DFT results

- C4Cl3CoO4Pb (R3, no. 146): r²SCAN+D3(BJ) bulk modulus B 9 GPa
- NbMo2CrN2 (P4mm), +2% biaxial strain in the (001) plane: PBEsol+SOC electronic density of states near the Fermi level (within about 0.2 eV) 0.428 states/eV per atom, largest atomic spin magnetic moment 2.156 Bohr magnetons, largest single-atom μ_orb (magnitude) 0.044 Bohr magnetons
- CdIn2SiO6 (R3), R3 order with 62% unlike pairs: r2SCAN calculated bandgap 1.92 eV
- HgPbSTe (R3m, no. 160): r2SCAN (remark: doubtful: the gap is so narrow that the bands may be inverted) hole effective mass (harmonic mean over directions) 0.428 m0
- PuAu5 (P6/mmm): r2SCAN total magnetic moment per atom 0.96 μ_B/atom
- Ag2GeTe3 (Cmc2_1, no. 36), (100) biaxial strain, ε = -4.5%: SCAN0 calculated direct band gap 1.502 eV
- HfZrSn2S8 (C2/m, no. 12), (001) biaxial strain, ε = +1.2%: SevenNet-l3i5 (machine-learned potential) strain energy per atom 1.618 meV/atom, ⟨σ_∥⟩ (tension positive) 0.866 GPa
- Ag4Ga4S6TeSe (P1, no. 1): r2SCAN E_form -0.57 eV per atom
- Y3Ni4Zn2 (C2/m): AM05 electronic density of states near the Fermi level (within about 0.2 eV) 0.588 states/eV per atom
- Ba3CaTe2Se2 (Ima2, no. 46): LDA (remark: doubtful: it includes the strain energy of another functional's geometry) energy difference ΔE with respect to the Cmmm ordered configuration -40.18 meV/atom
- Heusler TiRu2Al: PBEsol C44 102.3 GPa, Poisson's ratio from the Hill-averaged bulk and shear moduli 0.308, longitudinal wave velocity of the polycrystalline aggregate 6.569 km s⁻¹, transverse wave speed c_T in a polycrystalline solid 3.460 km s⁻¹, Debye temperature Θ_D from the average sound velocity 481.8 K
- Co2Si (P63/mmc): r2SCAN E_form -0.23 eV per atom [experiment: Co2Si (Co2Si type, orthorhombic, Pnma): formation enthalpy -27.6 kcal/mol]
- N3Cl (Cmc2_1, no. 36): HSE06+D3 unit-cell parameter a 5.777 Å, length of lattice vector b 11.76 Å, c-axis lattice parameter 4.370 Å, ρ_calc 1.734 g/cm3, avg. NN distance r_NN 1.305 Å, shortest Cl–neighbor distance in the first coordination shell 1.719 Å
- parawollastonite-type CdSiO3, under uniaxial strain of +1% in the [010] direction: PET-OMat-S+D3(BJ) (machine-learned potential) strain energy per atom 0.618 meV/atom, axial stress under uniaxial loading (tensile positive) 1.537 GPa
- YbPt5 (Cm, no. 8), (001) biaxial strain, ε = +1%: PBEsol atomic volume 17.1 Å³ per atom
- MoSb2 (Pnnm, no. 58): PBEsol electronic density of states near the Fermi level (within about 0.4 eV) 0.861 states/eV per atom
- C6H7NO3 (P2_1/m, no. 11), external pressure of 6 GPa: LDA calculated direct band gap 2.829 eV
- Zn2Ni12CuAg (Cmmm): SevenNet-0 (machine-learned potential) (remark: without LO-TO splitting) highest phonon wavenumber at q = 0 (without LO–TO splitting) 262 cm^-1
- RbMgCrBr6 (P312, no. 149): HSE06 (remark: doubtful: two programs disagree under PBEsol) CBM effective mass 6.12 m0
- BiSbS4 (P1, no. 1), ordering with P1 symmetry, 50% of pairs unlike: HSE06+D3 (remark: doubtful: the cells may differ in a second way, such as a distortion that only some of them made, so their differences needn't come from the stated change) calculated bandgap 1.80 eV
- MnFe2MgN (P4/mmm), +2% biaxial strain in the (001) plane: MACE-MPA-0 (machine-learned potential) strain energy per atom 8.560 meV/atom, ⟨σ_∥⟩ (tension positive) 5.596 GPa
- UO2Br (Cmcm, no. 63), under uniaxial strain of +0.8% in the [100] direction: vdW-DF2 largest atomic spin magnetic moment 1.072 Bohr magnetons, strain energy per atom 1.279 meV/atom, axial stress under uniaxial loading (tensile positive) 2.393 GPa
- CdZn7O8 (P3m1): HSE06@PBE calculated bandgap 1.69 eV
- TaPt4Ni4 (I4/mmm): HSE06 electronic density of states near the Fermi level (within about 0.2 eV) 0.288 states/eV per atom, spin polarization around the Fermi energy 5.54 %, largest atomic spin magnetic moment 1.238 Bohr magnetons
- Fr2NiH4 (I4/mmm, no. 139): r²SCAN+rVV10 (remark: doubtful) hole effective mass (harmonic mean over directions) 6.819 m0
- KHgCl3 (Pm-3m, no. 221): PET-MAD-S 1.6 (machine-learned potential) Hill-averaged shear modulus G_H 12.06 GPa, Hill-averaged Young's modulus 32.20 GPa, C11 56.19 GPa, C12 20.75 GPa, C44 9.27 GPa, Poisson's ratio from the Hill-averaged bulk and shear moduli 0.335
- Ca3Nb2O8 (R-3m): TASK hole effective mass (harmonic mean over directions) 1.981 m0
- ZnCl2, 2D sheet, -0.75% equibiaxial in-plane strain: PET-OMAD-S (machine-learned potential) strain energy per atom 0.739 meV/atom, average in-plane stress σ_2D (+ tensile, − compressive) -0.451 N/m
- HgZn3Se3Te (R3m, no. 160): PET-OMAD-S (machine-learned potential) bulk modulus B 55 GPa
- Nb3WSeTe7 (R3m, no. 160): OFR2 electronic density of states near the Fermi level (within about 0.4 eV) 0.614 states/eV per atom
- Zr3Pd4Si4 (Immm): MACE-MPA-0 (machine-learned potential) Hill-averaged shear modulus G_H 79.01 GPa, Hill-averaged Young's modulus 204.0 GPa, Poisson's ratio from the Hill-averaged bulk and shear moduli 0.291, longitudinal wave velocity of the polycrystalline aggregate 5.970 km s⁻¹, transverse wave speed c_T in a polycrystalline solid 3.243 km s⁻¹, Debye temperature Θ_D from the average sound velocity 424.8 K
- CaLaNi4Ge4 (P4/mmm, no. 123): PBEsol ρ_calc 7.082 g/cm3, avg. NN distance r_NN 2.512 Å, unit-cell parameter a 4.103 Å, c-axis lattice parameter 9.811 Å, average of the 4 shortest interatomic distances from the Ni site 2.348 Å